* Fe3SnGe2 (space group P6/mmm): DFT (r2SCAN) mean Bader charge (Fe) 0.11 e, mean Bader charge (Sn) 0.12 e, mean Bader charge (Ge) -0.23 e
* Sr3TcO6 (space group P21/c): DFT (r2SCAN) mean Bader charge (Sr) 1.61 e, mean Bader charge (Tc) 2.57 e, mean Bader charge (O) -1.23 e
* Al6CrHf (space group P4/mmm, no. 123): DFT (r2SCAN) mean Bader charge (Hf) 0.66 e, mean Bader charge (Cr) -0.05 e, mean Bader charge (Al) -0.10 e
* Na2MoTe4O12 (space group C2/c): DFT (r2SCAN) mean Bader charge (Na) 0.89 e, mean Bader charge (Mo) 2.83 e, mean Bader charge (Te) 2.41 e, mean Bader charge (O) -1.19 e
* Ce2ZrTiN5 (space group Cmc21): DFT (r2SCAN) mean Bader charge (Ce) 1.97 e, mean Bader charge (Zr) 2.28 e, mean Bader charge (Ti) 1.99 e, mean Bader charge (N) -1.64 e
* Cu2C3N3H5I2 (space group P-1): r²SCAN+rVV10 mean Bader charge (Cu) 0.45 e, mean Bader charge (C) 0.41 e, mean Bader charge (N) -0.58 e, mean Bader charge (H) 0.11 e, mean Bader charge (I) -0.45 e
* NaTl3U2S6 (space group C2/m): r²SCAN+rVV10 mean Bader charge (Na) 0.86 e, mean Bader charge (Tl) 0.60 e, mean Bader charge (U) 2.07 e, mean Bader charge (S) -1.14 e
* Au7Cu5Mg (space group Imm2, no. 44): DFT (r2SCAN) mean Bader charge (Mg) 1.66 e, mean Bader charge (Cu) 0.26 e, mean Bader charge (Au) -0.42 e
* Ga4Rh5Ca2 (space group Fmmm, no. 69): DFT (r2SCAN) mean Bader charge (Ca) 1.45 e, mean Bader charge (Rh) -0.82 e, mean Bader charge (Ga) 0.30 e
* Pd2MnTe3 (space group C2/m, no. 12): DFT (r2SCAN) mean Bader charge (Mn) 0.92 e, mean Bader charge (Pd) -0.23 e, mean Bader charge (Te) -0.15 e
* β-dialuminium titanium pentaoxide: DFT (r2SCAN) mean Bader charge (Al) 2.59 e, mean Bader charge (Ti) 2.34 e, mean Bader charge (O) -1.51 e
* PbFCl-type strontium chloride fluoride: DFT (r2SCAN) mean Bader charge (Sr) 1.68 e, mean Bader charge (Cl) -0.82 e, mean Bader charge (F) -0.86 e
* Al2Hf6N (space group Fm-3m, no. 225): DFT (r2SCAN) mean Bader charge (Hf) 0.66 e, mean Bader charge (Al) -0.95 e, mean Bader charge (N) -2.07 e
* C30H44N2O4 (space group P-1): r²SCAN+rVV10 mean Bader charge (C) 0.16 e, mean Bader charge (H) 0.04 e, mean Bader charge (O) -1.19 e, mean Bader charge (N) -0.86 e
* In2S3 (space group Fddd): DFT (r2SCAN) mean Bader charge (In) 1.44 e, mean Bader charge (S) -0.96 e
* C5H12ClN3O2 (space group P21): r²SCAN+rVV10 mean Bader charge (C) 0.69 e, mean Bader charge (H) 0.31 e, mean Bader charge (O) -1.27 e, mean Bader charge (N) -1.27 e, mean Bader charge (Cl) -0.77 e
* C16H12CoO6 (space group P21/c, no. 14): r²SCAN+rVV10 mean Bader charge (Co) 1.45 e, mean Bader charge (H) 0.06 e, mean Bader charge (C) 0.32 e, mean Bader charge (O) -1.23 e
* garnet-type V3Sc2Na3O12: DFT (r2SCAN) mean Bader charge (Na) 0.90 e, mean Bader charge (Sc) 2.16 e, mean Bader charge (V) 2.28 e, mean Bader charge (O) -1.15 e
* IrRhRuV (space group Pmmm, no. 47): DFT (r2SCAN) mean Bader charge (V) 1.31 e, mean Bader charge (Ru) -0.15 e, mean Bader charge (Rh) -0.40 e, mean Bader charge (Ir) -0.75 e
* CuY4Te3 (space group Cmmm, no. 65): r²SCAN+rVV10 mean Bader charge (Y) 1.64 e, mean Bader charge (Cu) -2.09 e, mean Bader charge (Te) -1.50 e
* ZnNiY2 (space group Amm2, no. 38): DFT (r2SCAN) mean Bader charge (Y) 1.48 e, mean Bader charge (Ni) -1.62 e, mean Bader charge (Zn) -1.33 e
* C11H12N4O (space group P-1, no. 2): r²SCAN+rVV10 mean Bader charge (C) 0.35 e, mean Bader charge (H) 0.14 e, mean Bader charge (O) -1.27 e, mean Bader charge (N) -1.06 e
* PdRhLa (space group Imma, no. 74): DFT (r2SCAN) mean Bader charge (La) 1.36 e, mean Bader charge (Rh) -0.72 e, mean Bader charge (Pd) -0.65 e
* C14H14Au2Cl2FeO2 (space group P-1): r²SCAN+rVV10 mean Bader charge (Fe) 0.86 e, mean Bader charge (Au) 0.24 e, mean Bader charge (H) 0.10 e, mean Bader charge (C) 0.05 e, mean Bader charge (O) -1.15 e, mean Bader charge (Cl) -0.57 e